Computed values

We ran hybrid DFT (HSE06) on Y2SiGeO7 [P2_1/m, no. 11] (remark: doubtful: it includes the strain energy of another functional's geometry) and found that its energy of mixing from Y2Si2O7 and Y2Ge2O7 in the P21/m structure is 0.353 meV/atom.